Calculated properties

r2SCAN gives Nb at the (10-12)[1-210] symmetric tilt grain boundary in hcp Ru (substituting on the most compressed Ru site, one solute atom per 0.69 nm²) (remark: this method missed its lab check) an E_seg vs. substitutional solute in bulk Ru (E_seg < 0: segregation favored) of 0.06 eV. r2SCAN gives Mo segregant at the Ti-terminated Ru(0001)/TiN(111) coincidence interface (substituting on the most compressed Ru site, one solute atom per 1.01 nm², matched at 16:13 surface cells, rotated by 13.9°, TiN strained by 0.3% and 0.3%) (remark: not checked against measurements; an idealized interface, with no sites tried inside the TiN) an E_seg vs. substitutional solute in bulk Ru (E_seg < 0: segregation favored) of 0.02 eV.